Simulation summary

LaRhAuGa2 [P4/nmm, tetragonal]
functional: r2SCAN
resistivity times mean free path along worst axis: 21.5 ×10⁻¹⁶ Ω m²

Ba3Ag2Ga9 [Immm, orthorhombic]
functional: r2SCAN
resistivity times mean free path along worst axis: 35.1 ×10⁻¹⁶ Ω m²

Cu5ZnGe [Cmmm, orthorhombic]
functional: r2SCAN
resistivity times mean free path along worst axis: 12.9 ×10⁻¹⁶ Ω m²

YCuZn [C2/m, monoclinic]
functional: r2SCAN
resistivity times mean free path along worst axis: 21.6 ×10⁻¹⁶ Ω m²

Zr4CoCuAs2 [Pm, monoclinic]
functional: r2SCAN
resistivity times mean free path along worst axis: 67.4 ×10⁻¹⁶ Ω m²

Pd12In3Ge [P4/mmm, tetragonal]
functional: r2SCAN
resistivity times mean free path along worst axis: 16.1 ×10⁻¹⁶ Ω m²

Ni3As2Se2 [C2/m, monoclinic]
functional: r2SCAN
resistivity times mean free path along worst axis: 21.0 ×10⁻¹⁶ Ω m²

ScNiAs [Pnma, orthorhombic]
functional: r2SCAN
resistivity times mean free path along worst axis: 564 ×10⁻¹⁶ Ω m²